Simulation summary

DFT (PBEsol) run on gadolinium yttrium gallium oxide GdY3Ga4O12 in Pm finished: cell volume per atom = 11.0 Å³ per atom